Computed values

sinoite (disilicon dinitride oxide) (under uniaxial strain of +1% in the [001] direction, other dimensions fixed) was studied in PBE, where its ΔE vs. the undeformed cell equals 1.100 meV atom⁻¹ and its uniaxial tensile stress (negative in compression) equals 3.150 GPa.